Relaxed structures from a DFT study of a C vacancy near the interface of SiO2 on 4H-SiC(11-20)

They can include metastable forms and reference structures, such as a clean host or a free molecule. Learned potentials proposed many of the starting structures, and made any amorphous part.

A periodic cell (C79H4O57Si106, charge -2), relaxed in r2SCAN:
246
Lattice="10.6618 0 0 0 10.0772 0 0.455 0.5969 26.1351" pbc="T T T"
C 8.077 2.094 0.523
Si 2.781 0.134 0.638
C 2.798 2.059 0.59
C 6.394 9.498 0.625
Si 8.095 0.189 0.726
Si 4.541 5.168 0.745
C 4.526 7.057 0.672
C 10.025 7.201 0.746
Si 6.318 7.602 0.678
Si 0.993 2.614 0.782
Si 6.301 2.703 0.781
C 0.906 4.51 0.793
C 6.308 4.575 0.824
Si 9.893 5.33 0.799
C 1.063 9.491 0.767
Si 1.151 7.645 0.908
Si 0.104 0.146 2.244
Si 5.422 0.128 2.179
Si 3.668 2.647 2.206
Si 8.995 2.708 2.151
C 7.243 7.085 2.227
C 3.649 9.594 2.203
C 8.991 9.635 2.231
C 0.093 2.031 2.263
C 5.434 2.015 2.26
C 3.653 4.53 2.256
C 8.997 4.599 2.27
Si 1.879 5.138 2.325
Si 7.218 5.2 2.327
Si 3.691 7.689 2.275
Si 9.022 7.748 2.252
C 1.955 7.008 2.385
C 2.767 2.035 3.746
C 8.104 2.065 3.716
C 6.332 9.593 3.728
Si 2.775 0.143 3.77
Si 8.104 0.172 3.771
Si 0.984 2.659 3.812
Si 6.322 2.661 3.797
C 0.986 4.54 3.846
C 6.31 4.55 3.818
Si 4.536 5.175 3.82
Si 9.88 5.188 3.823
C 4.582 7.075 3.789
C 9.888 7.091 3.789
Si 6.35 7.708 3.784
C 1.005 9.578 3.772
Si 1.012 7.687 3.858
Si 0.115 0.138 5.33
Si 5.437 0.146 5.3
C 0.104 2.024 5.317
C 5.436 2.038 5.317
Si 3.654 2.662 5.32
Si 8.998 2.676 5.296
C 3.643 4.546 5.343
C 8.974 4.561 5.32
C 7.223 7.083 5.315
Si 3.664 7.693 5.341
Si 9 7.708 5.337
C 3.665 9.586 5.3
C 8.99 9.6 5.3
Si 1.865 5.165 5.432
Si 7.199 5.185 5.354
C 1.894 7.064 5.372
Si 8.107 0.164 6.843
C 2.777 2.038 6.849
C 8.102 2.055 6.824
C 6.332 9.596 6.83
Si 0.991 2.68 6.871
Si 6.328 2.679 6.862
C 0.966 4.532 6.931
C 6.288 4.564 6.868
Si 4.489 5.174 6.921
Si 9.891 5.176 6.864
C 4.549 7.072 6.86
C 9.888 7.082 6.857
Si 1.019 7.666 6.932
Si 6.321 7.705 6.857
C 1.007 9.572 6.854
Si 2.777 10.22 6.862
C 8.947 4.572 8.344
C 5.467 2.045 8.394
C 10.761 2.008 8.365
Si 3.685 2.688 8.396
Si 9.013 2.692 8.368
Si 7.215 5.199 8.382
C 7.23 7.096 8.376
Si 3.639 7.672 8.406
Si 9.001 7.737 8.387
C 3.681 9.578 8.383
C 8.994 9.615 8.368
Si 5.448 10.232 8.384
Si 10.779 10.23 8.385
C 3.64 4.543 8.467
C 1.88 7.059 8.462
Si 1.596 4.982 8.936
Si 1.101 2.748 9.812
Si 9.989 5.281 9.769
C 2.845 2.009 9.912
C 8.135 2.077 9.913
Si 6.363 2.698 9.93
C 6.38 4.583 9.937
Si 4.591 5.189 9.932
C 4.597 7.092 9.915
C 9.893 7.179 9.913
Si 6.362 7.729 9.912
Si 1.031 7.753 9.942
C 1.02 9.643 9.934
C 6.355 9.621 9.92
Si 2.81 10.232 9.923
Si 8.131 10.262 9.911
Si 3.701 2.7 11.424
Si 9.062 2.74 11.414
C 9.12 4.621 11.387
Si 7.322 5.231 11.429
Si 2.034 5.287 11.356
C 7.299 7.129 11.44
Si 3.729 7.739 11.439
Si 9.061 7.781 11.441
Si 10.814 10.316 11.449
C 5.481 2.084 11.486
C 10.829 2.148 11.457
C 3.785 4.574 11.501
C 1.966 7.187 11.489
C 3.714 9.62 11.469
C 9.031 9.668 11.452
Si 5.467 10.275 11.454
C 2.773 2.063 12.914
Si 10.014 5.272 12.903
C 4.688 7.06 12.911
Si 6.415 7.766 12.945
C 8.135 2.09 12.97
Si 6.38 2.722 13.022
Si 1.063 2.78 13.008
C 6.451 4.602 13.014
C 1.137 4.669 12.98
Si 4.665 5.181 12.998
C 9.986 7.157 12.984
Si 1.107 7.796 13.001
C 1.024 9.673 13.007
C 6.343 9.659 12.99
Si 2.795 10.264 12.986
Si 8.121 10.272 12.974
Si 3.608 2.628 14.425
Si 9.023 2.779 14.405
C 9.098 4.655 14.441
Si 3.889 7.71 14.393
Si 7.345 5.331 14.477
Si 2.037 5.36 14.539
C 2.106 7.246 14.531
C 7.304 7.193 14.498
Si 9.063 7.741 14.504
C 3.757 9.554 14.487
C 9.025 9.6 14.462
Si 10.733 10.267 14.498
C 5.401 2.071 14.56
C 10.76 2.084 14.561
C 3.774 4.53 14.584
Si 5.487 10.252 14.573
H 8.528 9.97 15.365
H 2.925 2.118 15.631
O 4.791 7.29 15.742
O 1.014 5.08 15.784
O 9.751 6.963 15.837
O 3.099 9.503 15.824
O 6.233 9.493 15.843
O 8.483 2.397 15.937
O 5.516 2.725 15.881
O 6.487 5.037 15.85
Si 10.072 5.352 15.868
Si 1.812 8.442 15.943
O 0.599 9.516 15.861
O 0.375 2.466 15.989
Si 5.035 4.318 15.966
Si 6.329 7.844 15.954
Si 9.715 2.857 16.909
O 9.654 4.477 17.193
O 1.675 7.646 17.345
O 4.41 4.644 17.42
O 6.958 7.502 17.428
O 9.674 2.121 18.323
Si 1.741 7.806 18.937
Si 7.18 8.118 18.911
Si 4.573 4.298 18.971
O 8.619 8.878 18.987
O 3.313 8.058 19.238
O 5.878 9.052 19.173
O 3.972 2.85 19.287
O 6.133 4.304 19.372
O 0.645 8.924 19.372
O 3.761 10.458 19.619
O 1.416 6.473 19.817
Si 9.33 2.137 19.891
O 3.784 5.355 19.885
Si 4.423 9.035 19.868
Si 9.847 9.224 20.006
O 7.215 7.066 20.136
Si 3.307 1.759 20.24
O 7.778 2.446 20.177
O 1.71 1.972 20.25
O 9.713 0.686 20.442
O 10.185 3.23 20.718
Si 6.88 3.685 20.666
Si 2.488 5.711 20.774
Si 1.002 2.981 21.3
O 7.741 4.858 21.346
O 1.787 4.391 21.37
O 9.732 8.432 21.401
O 4.596 8.663 21.432
Si 7.18 6.348 21.585
O 3.713 1.797 21.801
O 5.809 3.237 21.766
O 3.021 6.617 22.013
O 5.66 6.368 22.157
Si 4.409 7.373 22.395
Si 4.991 2.207 22.683
O 8.119 7 22.724
O 1.005 2.311 22.781
Si 8.984 8.358 22.826
O 5.884 0.916 22.996
O 7.971 9.573 23.128
Si 7.176 0.651 23.938
O 8.059 2.016 23.93
O 4.394 7.877 23.922
O 4.514 2.901 24.044
O 10.018 3.755 24.049
O 10.121 8.273 23.975
Si 0.841 3.127 24.172
O 2.208 4.014 24.342
O 7.572 4.547 24.439
Si 8.624 3.288 24.765
Si 3.615 3.652 25.145
Si 3.942 8.328 25.402
Si 10.281 8.961 25.427
O 6.455 10.45 25.386
O 4.293 5.081 25.545
Si 7.741 5.772 25.524
O 7.42 7.396 25.469
O 0.942 9.94 25.538
O 3.849 9.969 25.489
O 9.121 10.093 25.527
O 0.743 2.436 25.632
H 5.993 2.868 25.743
O 9.353 5.631 25.686
O 2.449 7.724 25.712
H 1.895 5.511 26.066

A periodic cell (C79H4O57Si106, charge -2), relaxed in r2SCAN:
246
Lattice="10.6618 0 0 0 10.0772 0 0.455 0.5969 26.1351" pbc="T T T"
C 8.099 2.115 0.515
Si 2.803 0.157 0.625
C 2.819 2.081 0.582
C 6.417 9.521 0.616
Si 8.117 0.212 0.717
Si 4.569 5.19 0.722
C 4.551 7.08 0.656
C 10.048 7.224 0.734
Si 6.343 7.625 0.667
Si 1.014 2.637 0.768
Si 6.325 2.726 0.773
C 0.93 4.534 0.756
C 6.335 4.598 0.812
Si 9.916 5.353 0.781
C 1.083 9.516 0.75
Si 1.174 7.672 0.886
Si 9.015 2.731 2.143
Si 0.125 0.173 2.227
Si 5.446 0.151 2.171
Si 3.692 2.672 2.193
C 3.683 4.555 2.232
C 7.269 7.109 2.218
Si 9.047 7.771 2.241
C 3.672 9.619 2.192
C 9.012 9.659 2.223
C 5.457 2.04 2.254
C 0.114 2.056 2.25
C 9.024 4.622 2.255
Si 1.908 5.164 2.275
Si 7.247 5.224 2.314
Si 3.718 7.714 2.257
C 1.982 7.035 2.359
C 2.788 2.063 3.735
C 8.126 2.086 3.711
C 6.355 9.617 3.723
Si 2.798 0.171 3.757
Si 8.127 0.194 3.768
Si 1.005 2.686 3.794
Si 6.346 2.683 3.792
C 1.015 4.564 3.784
C 6.345 4.574 3.809
Si 4.577 5.202 3.791
Si 9.907 5.21 3.807
C 4.613 7.102 3.771
C 9.916 7.114 3.777
Si 1.037 7.72 3.825
Si 6.381 7.732 3.777
C 1.025 9.611 3.755
Si 0.128 0.174 5.314
Si 5.464 0.169 5.3
C 0.118 2.062 5.309
C 5.456 2.062 5.314
Si 3.678 2.691 5.304
Si 9.006 2.694 5.301
C 3.69 4.579 5.313
C 9.008 4.579 5.312
Si 1.912 5.202 5.322
C 1.928 7.098 5.331
C 7.256 7.104 5.309
Si 3.701 7.727 5.32
Si 9.031 7.727 5.332
C 3.688 9.617 5.29
C 9.012 9.62 5.296
Si 7.237 5.205 5.352
Si 2.793 0.179 6.847
C 2.785 2.072 6.83
C 8.108 2.053 6.83
C 1.019 4.573 6.797
C 4.595 7.11 6.844
C 9.928 7.094 6.846
C 1.02 9.618 6.832
C 6.35 9.613 6.838
Si 8.13 0.162 6.857
Si 1.003 2.693 6.866
Si 6.341 2.694 6.869
C 6.352 4.581 6.882
Si 4.559 5.215 6.885
Si 9.912 5.188 6.871
Si 1.038 7.738 6.864
Si 6.374 7.721 6.864
C 10.76 2.013 8.364
C 5.436 2.081 8.401
Si 3.64 2.72 8.395
Si 9.017 2.698 8.381
C 9.083 4.55 8.391
C 3.629 4.601 8.408
Si 7.317 5.19 8.428
Si 1.778 5.275 8.404
C 7.273 7.09 8.389
C 1.943 7.174 8.37
Si 9.072 7.676 8.428
Si 3.699 7.752 8.378
C 3.685 9.645 8.384
C 9.017 9.586 8.384
Si 10.784 10.234 8.388
Si 5.457 10.263 8.39
C 2.716 2.121 9.909
C 8.12 2.058 9.93
Si 6.346 2.697 9.944
C 6.361 4.579 9.94
Si 4.557 5.216 9.934
C 4.593 7.114 9.904
C 10.005 7.058 9.929
Si 1.053 7.749 9.941
Si 6.38 7.72 9.918
C 1.015 9.639 9.938
C 6.349 9.619 9.921
Si 8.135 10.237 9.924
Si 2.765 10.289 9.923
Si 0.851 2.744 9.962
Si 10.527 4.974 9.953
Si 3.625 2.713 11.43
Si 7.334 5.191 11.441
C 7.304 7.092 11.438
Si 3.709 7.74 11.439
Si 9.098 7.685 11.434
C 5.42 2.084 11.481
Si 9.007 2.696 11.481
C 3.635 4.587 11.457
C 9.112 4.55 11.465
Si 1.793 5.268 11.511
C 1.956 7.169 11.501
C 3.679 9.635 11.453
C 9.011 9.591 11.458
Si 10.777 10.244 11.495
Si 5.44 10.269 11.453
C 10.742 2.027 11.573
C 2.724 2.044 12.928
C 4.66 7.047 12.905
Si 6.399 7.733 12.94
C 8.063 2.035 13.011
Si 6.321 2.696 13.034
C 6.383 4.577 13.012
Si 4.58 5.169 12.987
Si 9.96 5.207 12.982
C 9.97 7.098 13.021
Si 1.085 7.752 13.029
C 1.002 9.619 13.04
C 6.307 9.627 12.986
Si 2.762 10.243 12.992
Si 8.089 10.217 12.982
Si 1.003 2.73 13.083
C 1.082 4.618 13.164
Si 3.558 2.606 14.441
Si 8.956 2.728 14.449
Si 3.86 7.68 14.399
C 9.031 4.609 14.514
Si 7.286 5.298 14.494
C 7.268 7.161 14.502
Si 9.031 7.695 14.523
C 3.726 9.524 14.483
C 8.989 9.55 14.474
Si 10.693 10.221 14.524
C 5.344 2.043 14.569
C 10.704 2.035 14.609
C 3.73 4.508 14.605
C 2.081 7.206 14.562
Si 5.452 10.225 14.572
Si 1.981 5.322 14.655
H 8.489 9.926 15.373
H 2.866 2.103 15.646
O 4.762 7.273 15.749
O 3.059 9.498 15.815
O 6.202 9.473 15.842
O 5.482 2.699 15.888
O 6.436 5.023 15.874
O 0.966 5.094 15.925
Si 10.01 5.318 15.942
O 9.688 6.929 15.879
O 0.556 9.476 15.891
O 8.43 2.335 15.984
O 0.321 2.443 16.023
Si 4.994 4.289 15.978
Si 6.302 7.823 15.956
Si 1.787 8.423 15.955
Si 9.659 2.815 16.949
O 9.579 4.429 17.257
O 4.367 4.616 17.432
O 6.937 7.498 17.434
O 1.673 7.634 17.362
O 9.648 2.062 18.355
Si 1.742 7.798 18.95
Si 7.173 8.126 18.909
Si 4.565 4.277 18.979
O 8.618 8.878 18.986
O 3.323 8.024 19.246
O 5.873 9.069 19.17
O 4.017 2.808 19.296
O 6.129 4.316 19.369
O 0.649 8.925 19.383
O 3.708 10.426 19.627
O 1.407 6.473 19.837
Si 9.311 2.111 19.922
O 3.76 5.311 19.906
Si 4.418 9.024 19.864
Si 9.845 9.213 20.01
O 7.204 7.082 20.144
Si 3.307 1.745 20.245
O 1.716 1.999 20.246
O 7.76 2.437 20.201
O 9.699 0.664 20.486
O 10.169 3.211 20.736
Si 6.874 3.694 20.664
Si 2.475 5.706 20.791
Si 0.993 2.983 21.306
O 7.745 4.865 21.338
O 1.752 4.405 21.403
O 9.731 8.398 21.394
O 4.606 8.658 21.428
Si 7.18 6.352 21.585
O 3.721 1.778 21.805
O 5.796 3.261 21.765
O 3.024 6.617 22.021
O 5.66 6.359 22.159
Si 4.416 7.371 22.391
Si 5 2.209 22.676
O 8.111 7.003 22.734
O 1.015 2.3 22.784
Si 8.99 8.354 22.822
O 5.91 0.928 22.981
O 7.993 9.583 23.122
Si 7.199 0.666 23.926
O 8.082 2.031 23.92
O 4.417 7.89 23.914
O 4.53 2.893 24.044
O 10.042 3.772 24.041
O 10.134 8.281 23.968
Si 0.861 3.134 24.163
O 2.23 4.018 24.327
O 7.594 4.563 24.43
Si 8.645 3.305 24.753
Si 3.637 3.665 25.133
Si 3.966 8.351 25.388
Si 10.3 8.98 25.413
O 6.477 10.472 25.377
O 4.32 5.096 25.525
Si 7.766 5.794 25.509
O 7.446 7.419 25.461
O 0.964 9.958 25.519
O 3.873 9.991 25.477
O 9.143 10.115 25.519
O 0.762 2.45 25.627
H 6.014 2.891 25.738
O 9.378 5.655 25.669
O 2.472 7.748 25.693
H 1.902 5.526 26.016

A periodic cell (C79H4O57Si106, charge -1, net moment 1 μB), relaxed in r2SCAN:
246
Lattice="10.6618 0 0 0 10.0772 0 0.455 0.5969 26.1351" pbc="T T T"
C 8.121 2.105 0.519
Si 2.821 0.144 0.62
C 2.842 2.068 0.579
C 6.435 9.511 0.614
Si 8.136 0.201 0.715
Si 4.59 5.178 0.722
C 4.57 7.068 0.658
C 10.066 7.211 0.74
Si 6.361 7.615 0.665
Si 1.036 2.623 0.764
Si 6.347 2.715 0.77
C 0.951 4.52 0.77
C 6.356 4.587 0.816
Si 9.939 5.341 0.79
C 1.102 9.502 0.75
Si 1.192 7.658 0.89
Si 9.039 2.719 2.14
Si 5.464 0.14 2.165
Si 0.143 0.159 2.224
C 0.137 2.043 2.25
Si 3.715 2.658 2.185
C 3.705 4.542 2.236
C 7.287 7.098 2.221
Si 9.064 7.76 2.24
C 3.691 9.606 2.191
C 9.03 9.647 2.227
C 5.479 2.028 2.254
C 9.047 4.61 2.271
Si 1.931 5.15 2.286
Si 7.269 5.214 2.314
Si 3.736 7.702 2.254
C 2 7.021 2.37
Si 2.816 0.155 3.749
C 2.811 2.047 3.731
C 8.15 2.077 3.716
C 6.372 9.605 3.723
Si 8.144 0.184 3.764
Si 1.029 2.668 3.786
Si 6.369 2.672 3.786
C 1.041 4.549 3.808
C 6.372 4.563 3.815
Si 4.599 5.188 3.785
Si 9.935 5.2 3.818
C 4.629 7.088 3.775
C 9.932 7.103 3.787
Si 1.054 7.704 3.831
Si 6.396 7.721 3.772
C 1.044 9.593 3.758
Si 0.148 0.148 5.31
Si 5.478 0.157 5.29
C 0.143 2.037 5.299
C 5.48 2.051 5.312
Si 3.701 2.672 5.292
Si 9.036 2.682 5.296
C 3.716 4.561 5.314
C 9.046 4.569 5.341
Si 1.937 5.189 5.345
Si 7.274 5.197 5.347
C 7.269 7.094 5.314
Si 3.714 7.711 5.317
Si 9.041 7.72 5.331
C 3.703 9.601 5.288
C 9.026 9.612 5.301
C 1.939 7.082 5.35
Si 8.14 0.166 6.849
C 2.806 2.049 6.822
C 8.139 2.062 6.835
Si 1.023 2.671 6.838
C 1.042 4.553 6.847
C 4.598 7.091 6.847
C 1.033 9.586 6.845
C 6.362 9.605 6.832
Si 2.805 10.23 6.837
Si 6.369 2.682 6.858
C 6.402 4.571 6.877
Si 4.616 5.198 6.855
Si 9.942 5.194 6.894
C 9.924 7.091 6.864
Si 1.046 7.69 6.89
Si 6.372 7.717 6.855
C 10.775 2.023 8.339
C 5.474 2.052 8.386
Si 3.701 2.678 8.367
Si 9.033 2.696 8.39
C 3.751 4.556 8.364
Si 7.296 5.207 8.435
C 1.914 7.049 8.426
C 7.258 7.099 8.395
Si 3.682 7.701 8.385
Si 9.036 7.712 8.412
C 3.683 9.601 8.375
C 9.015 9.605 8.385
Si 5.462 10.238 8.378
Si 10.791 10.236 8.378
C 9.103 4.581 8.457
Si 1.938 5.056 8.462
Si 1.006 2.819 9.792
C 2.78 2.071 9.877
C 8.119 2.076 9.925
Si 6.342 2.697 9.938
C 6.354 4.585 9.949
Si 4.563 5.208 9.926
C 4.583 7.103 9.912
C 9.928 7.11 9.948
Si 1.028 7.744 9.942
Si 6.36 7.733 9.923
C 1.009 9.636 9.922
C 6.342 9.625 9.922
Si 2.778 10.262 9.908
Si 8.122 10.256 9.92
Si 10.073 5.181 10.105
Si 3.623 2.713 11.412
C 3.585 4.594 11.425
Si 1.735 5.321 11.431
Si 3.688 7.743 11.437
C 5.417 2.096 11.475
C 10.776 2.14 11.471
Si 8.998 2.717 11.467
C 8.985 4.593 11.522
Si 7.233 5.224 11.483
C 7.268 7.123 11.456
C 1.917 7.191 11.496
Si 9.045 7.753 11.469
C 3.667 9.632 11.453
C 9.003 9.648 11.46
Si 5.425 10.279 11.451
Si 10.781 10.309 11.456
C 2.71 2.065 12.906
C 4.624 7.059 12.908
C 8.059 2.071 13.001
Si 6.301 2.716 13.032
Si 0.992 2.767 13.039
C 6.317 4.597 13.028
Si 4.52 5.182 12.986
Si 9.913 5.251 13.012
C 9.933 7.139 13.029
Si 1.049 7.793 13.027
Si 6.36 7.762 12.956
C 0.974 9.667 13.016
C 6.287 9.655 12.989
Si 2.744 10.264 12.983
Si 8.068 10.254 12.988
C 1.04 4.656 13.091
Si 3.532 2.622 14.429
Si 3.828 7.708 14.4
Si 8.941 2.759 14.452
C 8.985 4.641 14.52
Si 7.236 5.329 14.508
C 2.046 7.241 14.549
C 7.232 7.191 14.511
Si 8.993 7.733 14.542
C 3.7 9.551 14.478
C 8.965 9.588 14.477
Si 10.673 10.259 14.513
C 5.324 2.067 14.561
C 10.69 2.075 14.578
C 3.678 4.526 14.597
Si 1.945 5.357 14.616
Si 5.426 10.251 14.575
H 8.471 9.973 15.376
H 2.843 2.1 15.626
O 4.725 7.298 15.749
O 3.038 9.521 15.809
O 6.171 9.499 15.843
O 5.451 2.729 15.873
O 0.92 5.113 15.865
O 6.384 5.055 15.881
Si 9.971 5.348 15.945
O 9.654 6.96 15.887
O 0.538 9.509 15.874
O 8.432 2.354 15.983
O 0.321 2.48 15.989
Si 4.945 4.313 15.983
Si 6.264 7.851 15.973
Si 1.763 8.45 15.96
Si 9.671 2.831 16.945
O 9.572 4.446 17.254
O 4.316 4.618 17.435
O 6.908 7.523 17.438
O 1.653 7.652 17.356
O 9.693 2.073 18.343
Si 7.152 8.153 18.918
Si 4.542 4.26 18.981
Si 1.735 7.803 18.952
O 8.606 8.887 18.98
O 3.324 8 19.233
O 5.851 9.1 19.166
O 4.071 2.757 19.267
O 6.106 4.353 19.36
O 0.642 8.933 19.375
O 3.632 10.398 19.65
O 1.389 6.481 19.834
Si 9.312 2.119 19.906
O 3.7 5.246 19.92
Si 4.397 9.021 19.867
Si 9.836 9.217 20.006
O 7.757 2.462 20.129
O 7.181 7.109 20.148
Si 3.307 1.749 20.241
O 1.729 2.07 20.232
O 9.685 0.67 20.473
Si 6.876 3.709 20.632
O 10.152 3.209 20.747
Si 2.439 5.708 20.807
Si 0.979 3.003 21.318
O 7.751 4.877 21.307
O 9.728 8.402 21.39
O 4.607 8.649 21.425
O 1.685 4.445 21.457
Si 7.175 6.356 21.579
O 3.732 1.794 21.797
O 5.825 3.252 21.75
O 3.018 6.624 22.017
O 5.655 6.344 22.154
Si 4.416 7.362 22.387
Si 5.019 2.212 22.663
O 8.108 7 22.731
O 1.023 2.288 22.781
Si 8.994 8.347 22.821
O 5.918 0.925 22.978
O 8.002 9.576 23.13
Si 7.205 0.661 23.924
O 8.095 2.021 23.926
O 4.428 7.876 23.913
O 4.558 2.898 24.036
O 10.061 3.764 24.048
O 10.14 8.265 23.967
Si 0.878 3.12 24.162
O 2.247 4.005 24.334
O 7.614 4.555 24.433
Si 8.664 3.295 24.751
Si 3.659 3.656 25.126
Si 3.981 8.336 25.386
Si 10.318 8.964 25.41
O 6.491 10.464 25.379
O 4.338 5.086 25.53
Si 7.787 5.784 25.511
O 7.468 7.408 25.465
O 0.986 9.938 25.521
O 3.889 9.976 25.477
O 9.167 10.103 25.524
O 0.781 2.435 25.628
H 6.035 2.879 25.737
O 9.397 5.638 25.684
O 2.491 7.729 25.703
H 1.928 5.516 26.034

A periodic cell (C79H4O57Si106, charge -1, net moment 1 μB), relaxed in r2SCAN:
246
Lattice="10.6618 0 0 0 10.0772 0 0.455 0.5969 26.1351" pbc="T T T"
C 8.099 2.118 0.521
Si 2.802 0.161 0.625
C 2.819 2.084 0.587
C 6.416 9.523 0.618
Si 8.117 0.214 0.717
Si 4.569 5.193 0.725
C 4.55 7.083 0.66
C 10.048 7.226 0.739
Si 6.342 7.628 0.667
Si 1.015 2.639 0.773
Si 6.325 2.728 0.773
C 0.931 4.536 0.776
C 6.334 4.601 0.817
Si 9.918 5.356 0.787
C 1.083 9.519 0.756
Si 1.173 7.674 0.889
Si 9.016 2.733 2.142
Si 0.124 0.175 2.229
Si 5.445 0.154 2.169
Si 3.692 2.674 2.193
C 3.683 4.558 2.241
C 7.269 7.111 2.222
Si 9.046 7.774 2.239
C 3.671 9.622 2.196
C 9.012 9.661 2.228
C 5.457 2.042 2.258
C 0.114 2.059 2.26
C 9.025 4.624 2.265
Si 1.909 5.167 2.292
Si 7.247 5.227 2.314
Si 3.718 7.718 2.257
C 1.982 7.038 2.369
C 2.788 2.066 3.741
C 8.127 2.089 3.718
C 6.354 9.619 3.727
Si 2.797 0.174 3.755
Si 8.125 0.196 3.766
Si 1.005 2.687 3.799
Si 6.345 2.685 3.79
C 1.017 4.567 3.815
C 6.347 4.576 3.814
Si 4.576 5.205 3.792
Si 9.909 5.213 3.811
C 4.612 7.105 3.777
C 9.916 7.116 3.782
Si 1.037 7.722 3.828
Si 6.38 7.735 3.773
C 1.024 9.614 3.763
Si 0.129 0.176 5.315
Si 5.461 0.17 5.295
C 0.12 2.066 5.322
C 5.452 2.063 5.316
Si 3.676 2.692 5.303
Si 9.007 2.692 5.299
C 3.689 4.582 5.322
C 9.015 4.579 5.326
Si 7.241 5.208 5.346
C 1.927 7.1 5.342
C 7.256 7.106 5.312
Si 3.701 7.731 5.318
Si 9.03 7.73 5.326
C 3.685 9.62 5.295
C 9.012 9.622 5.3
Si 1.913 5.205 5.353
Si 2.792 0.182 6.845
C 8.101 2.05 6.83
C 2.784 2.075 6.836
C 4.594 7.116 6.847
C 9.927 7.095 6.848
C 1.019 9.619 6.84
C 6.346 9.616 6.839
Si 8.126 0.157 6.852
Si 1.004 2.693 6.876
Si 6.333 2.691 6.864
C 1.028 4.58 6.875
C 6.352 4.58 6.874
Si 4.57 5.22 6.873
Si 9.919 5.196 6.867
Si 1.038 7.74 6.864
Si 6.37 7.727 6.857
C 10.749 2.019 8.369
C 5.433 2.08 8.404
Si 3.64 2.721 8.393
Si 8.997 2.672 8.371
C 9.039 4.547 8.378
C 3.675 4.602 8.406
Si 7.276 5.199 8.411
C 7.267 7.093 8.386
C 1.946 7.173 8.379
Si 9.062 7.676 8.412
Si 3.706 7.761 8.38
C 9.015 9.581 8.388
C 3.679 9.653 8.39
Si 10.782 10.232 8.388
Si 5.455 10.264 8.389
Si 1.878 5.293 8.468
C 8.115 2.053 9.929
C 2.687 2.155 9.91
Si 6.341 2.692 9.943
C 6.372 4.577 9.938
Si 10.171 4.944 9.898
Si 4.591 5.217 9.932
C 9.998 7.007 9.923
C 4.599 7.115 9.903
Si 1.054 7.734 9.938
Si 6.38 7.727 9.917
C 1.002 9.628 9.938
C 6.347 9.619 9.921
Si 8.13 10.23 9.923
Si 2.751 10.299 9.923
Si 0.792 2.769 9.968
Si 3.634 2.711 11.431
Si 1.935 5.266 11.446
C 7.301 7.094 11.438
Si 3.718 7.745 11.434
Si 9.09 7.681 11.441
C 3.675 9.641 11.449
C 5.423 2.08 11.479
Si 8.989 2.676 11.486
C 3.71 4.583 11.468
C 9.076 4.553 11.46
Si 7.302 5.199 11.452
C 1.96 7.157 11.485
C 9.012 9.584 11.452
Si 10.776 10.241 11.492
Si 5.441 10.267 11.454
C 10.732 2.031 11.572
C 2.728 2.045 12.924
C 4.665 7.05 12.902
Si 6.402 7.737 12.947
C 8.063 2.031 13.011
Si 6.32 2.692 13.039
C 6.397 4.574 13.018
Si 4.61 5.173 13.001
Si 9.97 5.215 12.968
C 9.973 7.099 13.012
Si 1.089 7.749 13.024
C 1.004 9.617 13.029
C 6.306 9.628 12.987
Si 2.765 10.243 12.994
Si 8.088 10.211 12.984
Si 1.01 2.729 13.07
C 1.097 4.624 13.066
Si 3.562 2.605 14.442
Si 8.966 2.726 14.447
Si 3.866 7.684 14.399
C 9.047 4.606 14.489
Si 7.3 5.298 14.496
C 2.087 7.205 14.547
C 7.275 7.16 14.502
Si 9.036 7.695 14.525
C 3.726 9.525 14.485
C 8.995 9.55 14.471
Si 10.7 10.22 14.52
C 5.346 2.042 14.572
C 10.715 2.037 14.603
C 3.738 4.507 14.593
Si 1.998 5.324 14.604
Si 5.453 10.223 14.579
H 8.496 9.925 15.373
H 2.864 2.106 15.643
O 4.769 7.267 15.742
O 0.974 5.058 15.85
O 3.062 9.485 15.815
O 6.207 9.468 15.84
O 5.476 2.697 15.887
O 6.446 5.012 15.866
Si 10.025 5.31 15.92
O 9.709 6.921 15.863
O 0.562 9.467 15.879
O 8.437 2.342 15.976
O 0.327 2.427 16.018
Si 4.998 4.29 15.985
Si 6.307 7.82 15.965
Si 1.788 8.41 15.96
Si 9.669 2.81 16.95
O 9.602 4.429 17.235
O 4.371 4.624 17.431
O 6.948 7.486 17.43
O 1.665 7.613 17.356
O 9.651 2.068 18.356
Si 1.735 7.797 18.949
Si 7.175 8.115 18.914
Si 4.561 4.29 18.986
O 8.616 8.871 18.982
O 3.31 8.05 19.23
O 5.871 9.051 19.158
O 3.971 2.84 19.302
O 6.127 4.302 19.365
O 0.638 8.921 19.367
O 3.749 10.449 19.618
O 1.41 6.473 19.838
Si 9.312 2.111 19.926
O 3.777 5.349 19.9
Si 4.42 9.028 19.86
Si 9.841 9.209 20.009
O 7.207 7.072 20.146
Si 3.302 1.747 20.25
O 7.762 2.436 20.199
O 1.706 1.965 20.258
O 9.694 0.661 20.481
O 10.174 3.21 20.737
Si 6.872 3.689 20.666
Si 2.482 5.706 20.791
Si 0.998 2.973 21.307
O 7.741 4.859 21.343
O 1.776 4.387 21.383
O 9.729 8.397 21.394
O 4.6 8.654 21.422
Si 7.18 6.348 21.592
O 3.715 1.78 21.81
O 5.792 3.256 21.764
O 3.022 6.613 22.028
O 5.661 6.36 22.165
Si 4.414 7.371 22.391
Si 4.995 2.208 22.678
O 8.113 7 22.739
O 1.015 2.304 22.791
Si 8.99 8.353 22.823
O 5.905 0.927 22.986
O 7.992 9.58 23.129
Si 7.195 0.664 23.926
O 8.079 2.029 23.927
O 4.415 7.894 23.914
O 4.529 2.896 24.049
O 10.04 3.775 24.048
O 10.134 8.281 23.971
Si 0.858 3.137 24.168
O 2.225 4.026 24.339
O 7.592 4.564 24.436
Si 8.643 3.305 24.753
Si 3.635 3.67 25.133
Si 3.964 8.353 25.387
Si 10.301 8.981 25.413
O 6.476 10.472 25.381
O 4.318 5.099 25.533
Si 7.766 5.796 25.511
O 7.447 7.42 25.466
O 0.966 9.959 25.526
O 3.872 9.993 25.482
O 9.146 10.116 25.525
O 0.76 2.455 25.636
H 6.013 2.888 25.742
O 9.377 5.654 25.679
O 2.473 7.748 25.701
H 1.912 5.53 26.041
